DFT results

Within r2SCAN meta-GGA, ordered Zr<sub>0.5</sub>Ti<sub>0.5</sub> (No. 221) (at the lattice parameters of ZrRh) is found to have an electronic density of states near the Fermi level (within about 0.2 eV) of 1.702 states/eV per atom and a mean Fermi speed of 3.694 10⁵ m/s.
Within r2SCAN meta-GGA, Mo3ReS4Se4 (P-6m2) (remark: doubtful: it includes the strain energy of another functional's geometry) is found to have an enthalpy of formation of -0.68 eV/atom.